DFT results

a-InGaZnO4 (cooling rate 3 K/ps), O atom (bonded to 2 In, 1 Ga and 1 Zn; 3.35 Å from the defect) at interstitial H (charge +1; as a hydroxyl; nearest metals Ga at 2.3 Å, Ga at 2.4 Å, In at 2.6 Å, Ga at 3.0 Å and Ga at 3.0 Å) by r²SCAN (remark: not checked against measurements; a learned potential made the glass; without the cell's charged background, about 0.2 eV higher per unit of positive charge; with the core hole its sign may differ) → initial-state O 1s binding-energy shift (relative to its element's mean in the defect-free film) 0.04 eV, initial-state O 1s binding-energy shift (relative to the same atom without the defect) 0.07 eV
amorphous multicomponent oxide with In, Ga and Zn cations in a mole ratio of 2:1:1, O atom (bonded to 3 In and 1 Zn; 3.27 Å from the defect) at interstitial H (charge +1; as a hydroxyl; nearest metals Ga at 2.5 Å, In at 2.6 Å, In at 2.6 Å, Zn at 2.8 Å and In at 2.9 Å) by r²SCAN (remark: not checked against measurements; a learned potential made the glass; without the cell's charged background, about 0.2 eV higher per unit of positive charge; with the core hole its sign may differ) → initial-state O 1s binding-energy shift (relative to its element's mean in the defect-free film) 0.02 eV, initial-state O 1s binding-energy shift (relative to the same atom without the defect) -0.18 eV
amorphous multicomponent oxide with In, Ga and Zn cations in a mole ratio of 3:2:1, O atom (bonded to 1 In, 1 Ga and 2 Zn; to 1 In, 1 Ga and 1 Zn without the defect; 2.77 Å from the defect) at interstitial H (charge -1; as a hydroxyl; nearest metals Zn at 2.3 Å, Ga at 2.5 Å, In at 2.7 Å, In at 2.7 Å and In at 2.7 Å) by r²SCAN (remark: not checked against measurements; a learned potential made the glass; it may ionize in a larger cell; metals trap two of the electrons, and in HSE06 such forms are almost never as stable as charge +1; includes a lasting rearrangement of the glass; without the cell's charged background, about 0.2 eV higher per unit of positive charge; with the core hole its sign may differ) → initial-state O 1s binding-energy shift (relative to its element's mean in the defect-free film) 0.41 eV, initial-state O 1s binding-energy shift (relative to the same atom without the defect) 0.18 eV
amorphous multicomponent oxide with In, Ga and Zn cations in a mole ratio of 1:1:2, O atom (bonded to 1 In and 2 Zn; 2.93 Å from the defect) at interstitial H (charge -1; as H on metal; nearest metals Zn at 1.7 Å, Zn at 1.7 Å, Zn at 2.7 Å, In at 2.9 Å and Zn at 3.0 Å) by r²SCAN (remark: not checked against measurements; a learned potential made the glass; usually not the lowest form at this charge; without the cell's charged background, about 0.2 eV higher per unit of positive charge; with the core hole its sign may differ) → initial-state O 1s binding-energy shift (relative to its element's mean in the defect-free film) -0.59 eV, initial-state O 1s binding-energy shift (relative to the same atom without the defect) -0.03 eV
amorphous In-Zn oxide (In:Zn = 1:1), O atom (bonded to 4 In; 3.59 Å from the defect) at interstitial H (charge -1; as H on metal; nearest metals Zn at 1.7 Å, In at 1.8 Å, Zn at 2.7 Å, Zn at 2.8 Å and Zn at 2.8 Å) by r²SCAN (remark: not checked against measurements; a learned potential made the glass; usually not the lowest form at this charge; without the cell's charged background, about 0.2 eV higher per unit of positive charge; with the core hole its sign may differ) → initial-state O 1s binding-energy shift (relative to its element's mean in the defect-free film) 0.73 eV, initial-state O 1s binding-energy shift (relative to the same atom without the defect) 0.00 eV
amorphous Ga-Zn oxide (Ga:Zn = 1:1), O atom (neighbours Ga at 1.90 Å (which has 4 O), Zn at 1.97 Å (3 O), Zn at 2.05 Å (4 O), Zn at 2.13 Å (4 O); 3.48 Å from the defect) at interstitial H (charge -1; as H on metal; nearest metals Zn at 1.7 Å, Zn at 1.9 Å, Zn at 2.3 Å, Zn at 2.8 Å and Zn at 3.0 Å) by r²SCAN (remark: not checked against measurements; a learned potential made the glass; usually not the lowest form at this charge; includes a lasting rearrangement of the glass; without the cell's charged background, about 0.2 eV higher per unit of positive charge; with the core hole its sign may differ) → initial-state O 1s binding-energy shift (relative to its element's mean in the defect-free film) 0.40 eV, initial-state O 1s binding-energy shift (relative to the same atom without the defect) 0.32 eV
amorphous multicomponent oxide with In, Ga and Zn cations in a mole ratio of 3:1:2, O atom (bonded to 2 In, 1 Ga and 1 Zn; 3.06 Å from the defect) at an O vacancy (charge +2; the missing O was bonded to 2 In and 2 Zn; nearest metals Zn at 1.9 Å, In at 2.2 Å, In at 2.3 Å, Zn at 2.5 Å and In at 3.6 Å) by r²SCAN (remark: not checked against measurements; a learned potential made the glass; without the cell's charged background, about 0.2 eV higher per unit of positive charge; with the core hole its sign may differ) → initial-state O 1s binding-energy shift (relative to its element's mean in the defect-free film) 0.52 eV, initial-state O 1s binding-energy shift (relative to the same atom without the defect) 0.21 eV
amorphous In-Ga-Zn oxide (In:Ga:Zn = 5:1:3), O atom (bonded to 3 In and 1 Zn; 2.50 Å from the defect) at an O vacancy holding two H (charge 0; as two H on metals; the missing O was bonded to 3 In and 1 Ga; nearest metals Ga at 1.9 Å, In at 2.3 Å, In at 2.3 Å, In at 2.4 Å and In at 3.5 Å) by r²SCAN (remark: not checked against measurements; a learned potential made the glass; with the core hole its sign may differ) → initial-state O 1s binding-energy shift (relative to its element's mean in the defect-free film) -0.08 eV, initial-state O 1s binding-energy shift (relative to the same atom without the defect) 0.11 eV
amorphous multicomponent oxide with In, Ga and Zn cations in a mole ratio of 2:1:2, O atom (bonded to 1 In and 2 Ga; to 2 In and 2 Ga without the defect; 3.04 Å from the defect) at an O vacancy (charge 0; the missing O was bonded to 1 In, 1 Ga and 2 Zn; nearest metals Zn at 1.6 Å, Ga at 1.8 Å, Zn at 1.8 Å, In at 2.9 Å and Zn at 3.4 Å) by r²SCAN (remark: not checked against measurements; a learned potential made the glass; with the core hole its sign may differ) → initial-state O 1s binding-energy shift (relative to its element's mean in the defect-free film) 0.09 eV, initial-state O 1s binding-energy shift (relative to the same atom without the defect) 0.18 eV
amorphous multicomponent oxide with In, Ga and Zn cations in a mole ratio of 1:3:2, O atom (bonded to 1 In and 2 Ga; 2.62 Å from the defect) at an O vacancy holding one H (charge -1; as H on metal; the missing O was bonded to 2 In and 1 Ga; nearest metals In at 1.4 Å, In at 1.8 Å, Ga at 2.3 Å, Zn at 3.4 Å and Zn at 3.4 Å) by r²SCAN (remark: not checked against measurements; a learned potential made the glass; metals trap two of the electrons, and in HSE06 such forms are almost never as stable as charge +1; without the cell's charged background, about 0.2 eV higher per unit of positive charge; with the core hole its sign may differ) → initial-state O 1s binding-energy shift (relative to its element's mean in the defect-free film) 0.00 eV, initial-state O 1s binding-energy shift (relative to the same atom without the defect) 0.00 eV